Calculated properties

rev-vdW-DF2 gives the band of the up-and-down vibration of H bonded to three Mo (mixed with the in-plane vibration of H bonded to three Mo; one mode per cell) at the reacting site after the step AlHMe2 → AlMe2* + H* on bare molybdenum (110) substrate (computational cell 1.1 nm² in area) (remark: such values missed their lab check in r2SCAN+rVV10; the product may have lower forms) a harmonic normal-mode frequency of 1219 cm⁻¹.

HSE06 on r²SCAN geometries predicts that an O atom (bonded to 2 Ga and 1 Zn; 3.85 Å from the defect) at an O vacancy (charge +2; the missing O was bonded to 2 Ga and 1 Zn; nearest metals Zn at 2.6 Å, Zn at 3.0 Å, Ga at 3.1 Å, Ga at 3.2 Å and Ga at 3.6 Å) in amorphous Ga-Zn oxide (Ga:Zn = 2:1) (remark: such values missed their lab check; a learned potential made the glass) has an electric quadrupole coupling constant C_Q of the O-17 nucleus of 5.72 MHz.

a mean-field microkinetic model on RPBE//rev-vdW-DF2 (worse than guessing on published processes) predicts that a thermal ALD recipe for Ru on Ru(10-15) (pulse order: (EtC6H5)Ru(1,3-chd), H2) (doses: 10 Pa for 2 s then 100 Pa for 10 s, with 5 s purges, PhEt: ethylbenzene, chd: 1,3-cyclohexadiene) (remark: this model missed its lab check; every site acts as a step edge in the model; the precursor already loosens a ligand as it lands; the model has no sink for the precursor's carbon, so any that stays limits growth; self-limited growth; not yet steady) has a net GPC (Ru, 100 °C) of 2.0 atoms/nm² and a net GPC (Ru, 200 °C) of 1.3 atoms/nm².

DD-PBE0 on r²SCAN geometries gives interstitial Mo in amorphous ZrSiO4 (+2 charge state, average over supercells) (remark: not checked against measurements; a learned potential made the glass) a barrier for 10 Å migration out of its deepest site of 2.53 eV.